Calculated properties

unsupported (111) nanosheet comprising 5 cationic layers of m-Hf0.5Zr0.5O2 (P21/c), Hf/Zr in alternate layers, double-sided adsorption, 3 HCl per side, cell area 49 Å² by r2SCAN+rVV10 (remark: not checked against measurements) => surface formation energy (mean of both faces, relative to the crystal and free HCl at 0 K) 0.06 J m⁻², excess energy over the bulk monoclinic (P21/c) polymorph and free HCl molecules at 0 K 19.5 meV per cation